Task: estimate the r²SCAN result for a (010)-oriented surface of In1 La2 Sb1 (space group No. 63).
Answer: specific surface energy 0.5 J/m^2

Q: What does GGA-PBEsol give for a (20-21)-oriented surface of Ba1 Cu2 Pd3 (space group No. 191)?
A: The specific surface energy is 1.3 J/m^2.

Q: What does r²SCAN give for a (100)-oriented surface of Ge1 Mn2 Ni5 (space group No. 123)?
A: The specific surface energy is 2.0 J/m^2.

Q: What does r²SCAN give for the (130) surface of Hf4BN2 (space group Cmcm)?
A: The specific surface energy is 2.0 J/m^2.